Computed values

| Crystal | System | Method | Maximum PKA displacement at a recoil energy of 6.91 eV [angstrom] | Maximum PKA displacement at a recoil energy of 8.29 eV [angstrom] | Maximum PKA displacement at a recoil energy of 9.95 eV [angstrom] | Maximum PKA displacement at a recoil energy of 11.9 eV [angstrom] | Maximum PKA displacement at a recoil energy of 14.3 eV [angstrom] | Maximum PKA displacement at a recoil energy of 15.7 eV [angstrom] |
|---|---|---|---|---|---|---|---|---|
| WS2 | recoiling S atom, 2H polytype, bonded to 3 W, 150-atom cell at 0 K, at r2SCAN+rVV10's lattice, kicked along [-0.11 -0.89 1 -0.55], 104° from pointing at a bonded neighbour, on a line that passes 1.1 Å from the S atom 4.7 Å ahead | r²SCAN molecular dynamics | 1.73 | 2.33 | 2.70 | 4.51 | 4.84 | 5.49 |